Formula; Symmetry; Method; Remark; Volume [Å^3/atom]
TiAu2Al; P4/mmm; PET-OMat-S (machine-learned potential); -; 16.8
monoclinic GdS2 (gadolinium disulfide); P21/c, monoclinic; PET-OMat-S+D3(BJ) (machine-learned potential); -; 19.9
monoclinic Be2ZnCdSTe3; C2, monoclinic; HSE06 hybrid DFT; -; 24.6
monoclinic La2Ir2ZnPd; C2/m, monoclinic; HSE06 hybrid DFT; -; 19.3
orthorhombic SrLaPd2As2; Imm2, orthorhombic; DFT (PBEsol); -; 22.2
Ba6SnGeO2; Fm-3m; r2SCAN meta-GGA; -; 31.9
orthorhombic Cu2O3 (copper(III) oxide); Fdd2, orthorhombic; DFT (PBEsol); -; 9.7
tetragonal Y2SiS; I41/amd, tetragonal; HISS; -; 23.2
orthorhombic CrSn2; Fddd, orthorhombic; PET-OMat-S (machine-learned potential); "not the ground state; doubtful: it relaxed to a cell whose proportions differ from the given one's by over 8%"; 21.0
rhombohedral W4Ni9; R-3m, rhombohedral; PET-OMat-S (machine-learned potential); -; 12.2
CsRbNbCl4Br2; I-4m2; SG4; -; 31.2
triclinic Si3GeS8; P1, triclinic; rVV10; -; 23.5